Calculated properties

Ga₃Cu₁₂Ni [P6₃/mmc], (0001) facet, slab: large / RPBE / RPBE ΔE_ads(*H) -0.28 eV / adsorption energy of CH₃ calculated with the RPBE functional 1.01 eV / H adsorption energy minus CH₃ adsorption energy (RPBE) -1.29 eV
Bi₁₆Cu₄Ni₁₂Co₂Mg₇Li₄ [R3̄m], (0001) facet / RPBE / RPBE ΔE_ads(*H) -0.40 eV
Cu₆As [P6₃/m], (101̄0) facet / RPBE / RPBE ΔE_ads(*H) -0.12 eV / adsorption energy of CH₃ calculated with the RPBE functional 0.98 eV / H adsorption energy minus CH₃ adsorption energy (RPBE) -1.09 eV
Sc₅Se₆S₂ [P4₃32], (100) facet / RPBE / RPBE ΔE_ads(*H) 0.32 eV / adsorption energy of OH calculated with the RPBE functional 0.15 eV / H adsorption energy minus OH adsorption energy (RPBE) 0.16 eV
Al₂Ni₆C [Fm3̄m], (111) facet / RPBE / RPBE ΔE_ads(*H) -0.80 eV
ruarsite (RuAsS) [P21/c], (100) surface / RPBE / RPBE ΔE_ads(*H) -0.01 eV
Cd₄Pd₅Mn [P4/mmm], (105) facet / RPBE / RPBE ΔE_ads(*H) -0.19 eV
SnGa₂ZnRu₄ [P4/mmm], (112) facet / RPBE / RPBE ΔE_ads(*H) -0.40 eV / adsorption energy of OH calculated with the RPBE functional 0.16 eV / H adsorption energy minus OH adsorption energy (RPBE) -0.56 eV
Ni₂Ba₂GeP [Cmc2₁], (100) facet / RPBE / RPBE ΔE_ads(*H) -0.05 eV
Co₂Fe₃Si₅ [P2₁2₁2₁], (001) facet / RPBE / RPBE ΔE_ads(*H) -0.19 eV / RPBE ΔE_ads(*N) 0.18 eV / difference in energy of adsorption (H minus N) at the GGA-RPBE level -0.37 eV
Hf2Ta2C3N [P4/mmm], (001) surface / RPBE / RPBE ΔE_ads(*H) -0.12 eV / RPBE ΔE_ads(*N) 0.03 eV / difference in energy of adsorption (H minus N) at the GGA-RPBE level -0.15 eV
SnSe2 [Fdd2], (110) surface / RPBE (remark: relaxed again to a c axis 32% longer than its try's) / RPBE ΔE_ads(*H) 0.55 eV
PtNi₈ [I4/mmm], (301) facet / RPBE / RPBE ΔE_ads(*H) -0.41 eV / RPBE ΔE_ads(*O) 0.30 eV / difference in energy of adsorption (H minus O) at the GGA-RPBE level -0.71 eV
IrPd₂SiTe₂ [Pnma], (001) facet, slab: large / RPBE / RPBE ΔE_ads(*H) -0.03 eV / RPBE ΔE_ads(*S) 0.29 eV / difference in energy of adsorption (H minus S) at the GGA-RPBE level -0.33 eV
Ge₁₁Sb [P4̄m2], (001) facet / RPBE (remark: relaxed again to a volume 10% larger than its try's) / RPBE ΔE_ads(*H) -0.15 eV / adsorption energy of OH calculated with the RPBE functional -0.23 eV / H adsorption energy minus OH adsorption energy (RPBE) 0.08 eV
Zr₂SiAsSe₂ [P4̄m2], (001) facet, slab: large / RPBE / RPBE ΔE_ads(*H) 0.77 eV / RPBE ΔE_ads(*O) 0.96 eV / difference in energy of adsorption (H minus O) at the GGA-RPBE level -0.19 eV